DFT results

borophosphosilicate glass with a 3:2:14 molar ratio of boron to phosphorus to silicon (model composition Si28B6P4O75), reaction P-O + CH3OH → P-OCH3 + H-O of one molecule with one P-O bond, at one 1.59 Å bond picked as typical, with the attacked P bonded to 4 O, and the leaving O to 1 P and 1 Si at an angle of 129° to the bond, before the molecule comes / r2SCAN+rVV10 (remark: the glass is a bond-switching model) / atoms-in-molecules (AIM) charge on the P undergoing attack: 3.75 e / q_Bader(leaving O): -1.60 e